DFT results

tetragonal RhTaO4 [#109]
functional: r2SCAN+SOC
remark: The undoped crystal's own electrons and holes change the coefficient by 10 μV/K or more up to 10¹⁸ per cm³ at 900 K, and the second set's often at heavier doping and lower temperature too. Those values hang on the gap, and on giving electrons and holes the same relaxation time. r2SCAN usually makes a gap too narrow. HSE06 gives these bands a gap of 2.72 eV
intrinsic σ/τ at 600 K: 3.3e-05 ×10¹⁸ per Ω m s
intrinsic σ/τ at 900 K: 0.0038 ×10¹⁸ per Ω m s